VPtNi (space group Pmmm) by DFT (PBEsol) -> longest distance from Ni to its first shell of neighbours 2.766 Å
TiSi (space group Cmmm), under uniaxial strain of -2% in the [100] direction by DFT (PBE) -> longest distance from Ti to its first shell of neighbours 2.858 Å, mean transverse strain 0.863 %
MoW3Se8, sheet, +3% biaxial strain in its plane by DFT-LDA -> computed smallest direct gap 1.358 eV
ordered TaAs0.5P0.5 (space group Imm2), under uniaxial strain of +1.5% in the [100] direction by DFT (PBE) -> longest distance from As to its first shell of neighbours 2.623 Å, mean transverse strain -0.464 %
Ti4Si3Ge (space group P2/m) by DFT (PBE) -> density of states within about 0.2 eV of the Fermi level 0.534 states/eV per atom
TlGaTi2S6 (space group Pmm2), under uniaxial strain of -1% in the [100] direction by RPBE -> computed band gap 0.26 eV
La3NbO7 (space group Cmcm), under uniaxial strain of -2.4% in the [100] direction by r2SCAN meta-GGA (remark: doubtful) -> mean electron effective mass 1.45 electron masses
ordered Ga0.5Al0.5Sb (space group C2/m) by DFT (PBE) -> volume 23.9 Å³ per atom